## sodium silver indium telluride (NaAgIn2Te4) in No. 121, (100) facet, t_film = 9.6 Å
DFT-HSE06 results
electron affinity χ: 4.0 eV

## hafnium tin selenide (Hf3SnSe8) in No. 10, isolated sheet, 2 ML
r2SCAN+D3(BJ) results
electron affinity χ: 5.8 eV

## (11-20) MgZn3S3Se surface in No. 156, t_film = 9.7 Å
DFT-HSE06 results
electron affinity χ: 3.1 eV

## (010) Rb2ZnAsH surface in No. 11, t_film = 8.4 Å
HSE12s results
electron affinity χ: 1.2 eV

## cadmium zinc sulfide (CdZnS2) in No. 26, (010) facet, t_film = 6.9 Å
DFT-PBEsol results
electron affinity χ: 3.9 eV

## (010) In3AsS3 surface in No. 8, t_film = 6.1 Å
r2SCAN+rVV10 results
electron affinity χ: 4.4 eV

## Sb2S3 in No. 11, isolated sheet, 3 ML
DFT (LDA) results
electron affinity χ: 4.2 eV

## Ag2HgGeS3Te in Cm, (010) surface, 12.0 Å film
DFT-r2SCAN results
electron affinity χ: 4.8 eV

## HfSn3S4Se4 in Cm, sheet, 1 layer
HSE06+D3 results
electron affinity χ: 5.6 eV

## Ba2Cu2HfS5 in C2/m, (010) surface, 7.8 Å film
DFT-PBEsol results
electron affinity χ: 2.9 eV

## (111) antifluorite Mg2Ge surface, t_film = 7.4 Å
DFT-PBEsol results
electron affinity χ: 2.8 eV

## Ba2Ag2S2Se in C2/m, (001) surface, 17.8 Å film
DFT-r2SCAN results
electron affinity χ: 3.0 eV